Q: What does optPBE-vdW give for NiAgCu2In2 (P3m1)?
A: The density of states within about 0.2 eV of the Fermi energy is 0.300 states/eV per atom.

Q: What does BEEF-vdW give for the (100) surface of Ag2CuSbSe4 (I-42m) (8.6 Å film)?
A: The density of states within about 0.2 eV of the Fermi energy is 0.543 states/eV per atom.

Task: estimate the GGA-PBEsol result for BaRu2O6 (P-31m).
Answer: density of states within about 0.2 eV of the Fermi energy 0.563 states/eV per atom

Task: estimate the rMS-RPBEl result for the (11-20) RuPt surface (P-6m2) (4.1 Å thick film).
Answer: density of states within about 0.2 eV of the Fermi energy 1.740 states/eV per atom

Q: What does HSE give for the (110) TaNbMoMn surface (F-43m) (6.6 Å thick film)?
A: The density of states within about 0.2 eV of the Fermi energy is 0.673 states/eV per atom, the electron spin polarization in an energy window around E_F is -18.99 % and the maximum local spin moment is 4.064 μ_B.

Task: estimate the LDA result for a (11-20) thin film of vanadium monoxide (VO) (film thickness ~9 Å).
Answer: density of states within about 0.2 eV of the Fermi energy 0.779 states/eV per atom, electron spin polarization in an energy window around E_F 16.67 % and maximum local spin moment 0.795 μ_B

Q: What does HISS give for Mg3Y2Co2 (Cmmm)?
A: The density of states within about 0.2 eV of the Fermi energy is 0.289 states/eV per atom.

Q: What does r²SCAN+SOC give for WSb2S (C2/m)?
A: The density of states within about 0.2 eV of the Fermi energy is 0.156 states/eV per atom.